Simulation summary

Task: estimate the r²SCAN result for ZrCo2Si2 in I4/mmm.
Answer: mean energy of a set of vacancies 2.23 eV

Task: estimate the r2SCAN+U result for orthorhombic InWO4 in Cmmm.
Answer: volume 12.1 Å³ per atom

Task: estimate the HSE result for hexagonal Ge3Sb2O9 in P63/m.
Answer: theoretical least direct gap 4.85 eV

Task: estimate the r²SCAN result for orthorhombic ZnBeTe2 in Pna21.
Answer: net magnetic moment 0.00 μB per atom

Task: estimate the r²SCAN result for a (001) slab of monoclinic gallium tantalate (GaTaO4) in C2/m (against: SiC).
Answer: semilocal ionisation energy 7.51 eV and semilocal electron affinity 2.78 eV

Task: estimate the r²SCAN result for RhBe in Pm-3m.
Answer: density 8.80 g/cm³, energy above competing phases -59 meV/atom, cohesive energy 5.25 eV/atom and states at Fermi level 0.62 per eV per atom
As measured, it has a density of 9.036 g/cm³ (X-ray density).

Q: What does r2SCAN+rVV10 give for tetragonal TlY(C2O4)2·4H2O in I41/a?
A: The hole self-trapping energy is 1.14 eV and the depth of the self-trapped hole's level is 2.74 eV.

Q: What does HSE give for rhombohedral YInTe2 in R-3m?
A: The theoretical band gap is 0.23 eV.